DFT results

When an O atom (bonded to 2 Ga and 1 Zn at 1.81 to 1.96 Å) in amorphous In-Ga-Zn oxide (In:Ga:Zn = 3:2:1) (defect-free, quenched sample 7) is calculated with r²SCAN with semicore states (remark: such values missed their lab check; a learned potential made the glass), the C_Q (e²qQ/h) of ¹⁷O is 5.55 MHz.